ordered Hf0.5Zr0.5SnSe4, isolated sheet by PW91 => electronic density of states near the Fermi level (within about 0.4 eV) 0.215 states/eV per atom